Simulation summary

YbScRh2Te2 (space group P-4m2), -0.5% biaxial strain in the (001) plane by MS2 (remark: 4f levels left out) → computed band gap E_g 0.0 eV
orthorhombic C3H5N3O8 (space group Cmc2_1, #36), -0.5% biaxial strain in the (001) plane by r2SCAN+rVV10 → computed band gap E_g 4.1 eV
monoclinic CrInTe4 (space group P2/m, #10), -3% uniaxial strain along [010] by M06-SX → computed band gap E_g 0.0 eV
scheelite-type LuVO4 (space group I41/a), +2.25% shear strain between [001] and [100] by r2SCAN meta-GGA → computed band gap E_g 2.9 eV; vs expt.: unstrained LuVO4 (I41/amd): band gap = 3.8 eV (single crystal)
orthorhombic BaCa2Zn11 (space group Immm, #71), +1.12% shear strain between [001] and [100] by HISS → computed band gap E_g 0.0 eV
W2V2STe7 (space group P3m1), +2% biaxial strain in the (0001) plane, other dimensions held by PBEsol+DMFT → computed band gap E_g 0.0 eV
monoclinic tetrathiafulvalene (C6H4S4), at 8 GPa by DD-r2SCANH → computed band gap E_g 1.9 eV
Ag2Au6GeSb (space group C2), on the lattice of Ag2Au6InSb by r2SCAN meta-GGA → computed band gap E_g 0.0 eV
SnGeO4 (space group Cmmm), +2.4% biaxial strain in the (100) plane, other dimensions held by HSE06 hybrid DFT → computed band gap E_g 2.3 eV
rhombohedral Cs3K2AgSb2 (space group R-3m, #166), -3.6% biaxial strain in the (10-10) plane by sX-LDA → computed band gap E_g 1.2 eV
monoclinic ordered Cs0.5Rb0.5O (space group C2/c, #15) by evGW0@r2SCAN → computed band gap E_g 4.0 eV
Hg2PbBi5 (space group Cm), +2.4% biaxial strain in the (010) plane, other dimensions held by DFT (PBEsol) → computed band gap E_g 0.0 eV
orthorhombic In2Ga3AlAs6 (space group C222, #21), +3% biaxial strain in the (001) plane by DFT (PBEsol) → computed band gap E_g 0.0 eV
rhombohedral Sc2Co3Ga (space group R-3m, #166) by PBEsol+DMFT → computed band gap E_g 0.0 eV
Ca4Bi2O (space group I4/mmm), +2.4% shear strain between [001] and [100] by HSE06 hybrid DFT → computed band gap E_g 1.4 eV
tetragonal NaVCoP2 (space group I-4m2, #119) by DFT (PBEsol) → computed band gap E_g 0.0 eV
monoclinic NaHTe (space group P2_1/m, #11) by DD-PBE0 → computed band gap E_g 3.3 eV
beta-acetonitrile (C2H3N), at 1 GPa by HSE06+D3 → computed band gap E_g 8.0 eV
orthorhombic TaGeW2Si2 (space group Amm2, #38), on the lattice of HfGeW2Si2 by r2SCAN+SOC → computed band gap E_g 0.0 eV
tetragonal Ca2Cu2ZnO2S2 (space group I4/mmm, #139) by r2SCAN meta-GGA → computed band gap E_g 1.2 eV
K2ScInO4 (space group P-6m2), +2% biaxial strain in the (0001) plane by HSE06 hybrid DFT → computed band gap E_g 3.8 eV
orthorhombic LuGe3 (space group Cmcm, #63) by HSE06 hybrid DFT → computed band gap E_g 0.0 eV
Ag4IrCu3 (space group C2/m) by r2SCAN meta-GGA → computed band gap E_g 0.0 eV
C14 TiCr2, at 9 GPa by HSE06 hybrid DFT → computed band gap E_g 0.0 eV
YTeF (space group P63/mmc) by TPSSh → computed band gap E_g 1.1 eV
tetragonal CaPb4S5 (space group I4/m, #87) by HSE06 hybrid DFT → computed band gap E_g 1.7 eV
tetragonal WV4 (space group I4/m, #87), on the lattice of WCr4 by BEEF-vdW → computed band gap E_g 0.0 eV
V2FeCo (space group P4/mmm), on the lattice of Ti2FeCo by SCAN → computed band gap E_g 0.0 eV
tetragonal CdY2Cu2 (space group P4/mbm, #127), on the lattice of MgY2Cu2 by HSE03 → computed band gap E_g 0.0 eV
trigonal Ta2TiSi2C5 (space group P3m1, #156), at 20 GPa by r2SCAN meta-GGA → computed band gap E_g 0.0 eV
tetragonal MgLa2CoAu (space group P4/mmm, #123) by AM05 → computed band gap E_g 0.0 eV
orthorhombic VFe2Pd6 (space group Fmmm, #69), -1% uniaxial strain along [001] by r2SCAN meta-GGA (remark: doubtful) → computed band gap E_g 0.0 eV